We ran r2SCAN shifted to the HSE06 gap on ErVO4 (I41/a) and found that its refractive index at 589 nm (E ⊥ c) is 2.29 and its refractive index n in the crystallographic c direction at λ = 589 nm is 2.15.